Computed values

BaZnGa₂Al in I-4m2, neutral Alᵢ center, 25-atom simulation cell, with respect to the elemental phases / r²SCAN / formation enthalpy 2.33 eV
Au₂Ag₃In₂ in C2/m / PET-MAD-S 1.6 (machine-learned potential) / cell volume per atom 18.8 A^3/atom